When Mg3Ni5O8 (space group R-3m) is calculated with r2SCAN+U, the average on-site harmonic force constant for magnesium is 180 N/m, the average on-site harmonic force constant for nickel is 204 N/m and the average on-site harmonic force constant for oxygen is 184 N/m.
We ran r2SCAN meta-GGA on T′-neodymium copper oxide (space group I4/mmm, no. 139) and found that its average on-site harmonic force constant for neodymium is 225 N/m, its average on-site harmonic force constant for copper is 185 N/m and its average on-site harmonic force constant for oxygen is 150 N/m.
When monoclinic Li3Gd(BO3)2 (space group P2_1/c, no. 14) is calculated with r2SCAN meta-GGA, the average on-site harmonic force constant for lithium is 83 N/m, the average on-site harmonic force constant for gadolinium is 247 N/m, the average on-site harmonic force constant for boron is 626 N/m and the average on-site harmonic force constant for oxygen is 314 N/m.
We ran r2SCAN meta-GGA on rhombohedral LiCa3SbO6 (space group R-3c, no. 167) and found that its average on-site harmonic force constant for lithium is 40 N/m, its average on-site harmonic force constant for calcium is 130 N/m, its average on-site harmonic force constant for antimony is 668 N/m and its average on-site harmonic force constant for oxygen is 184 N/m.
We ran r2SCAN meta-GGA on tetragonal Ta9VO25 (space group I-4, no. 82) and found that its average on-site harmonic force constant for tantalum is 531 N/m, its average on-site harmonic force constant for vanadium is 765 N/m and its average on-site harmonic force constant for oxygen is 247 N/m.
When UOs2Si2 (space group I4/mmm) is calculated with r2SCAN meta-GGA, the average on-site harmonic force constant for uranium is 123 N/m, the average on-site harmonic force constant for osmium is 293 N/m and the average on-site harmonic force constant for silicon is 236 N/m.
We ran r2SCAN meta-GGA on cubic Ca2AuAs (space group Fm-3m, no. 225) and found that its average on-site harmonic force constant for calcium is 62 N/m, its average on-site harmonic force constant for gold is 29 N/m and its average on-site harmonic force constant for arsenic is 60 N/m.
We ran r2SCAN+U on ScCrO3 (space group Pnma) and found that its average on-site harmonic force constant for scandium is 220 N/m, its average on-site harmonic force constant for chromium is 395 N/m and its average on-site harmonic force constant for oxygen is 224 N/m.
When cubic lead diselenide (space group Pa-3, no. 205) is calculated with r2SCAN+rVV10, the average on-site harmonic force constant for lead is 56 N/m and the average on-site harmonic force constant for selenium is 88 N/m.
When Rb2Cr2O7 (space group C2/c) is calculated with r2SCAN meta-GGA, the average on-site harmonic force constant for rubidium is 35 N/m, the average on-site harmonic force constant for chromium is 993 N/m and the average on-site harmonic force constant for oxygen is 277 N/m.
When rhombohedral Na8UO6 (space group R-3, no. 148) is calculated with r2SCAN+rVV10, the average on-site harmonic force constant for sodium is 55 N/m, the average on-site harmonic force constant for uranium is 636 N/m and the average on-site harmonic force constant for oxygen is 133 N/m.
When BiOF (space group Pnma) is calculated with r2SCAN+rVV10, the average on-site harmonic force constant for bismuth is 203 N/m, the average on-site harmonic force constant for oxygen is 155 N/m and the average on-site harmonic force constant for fluorine is 49 N/m.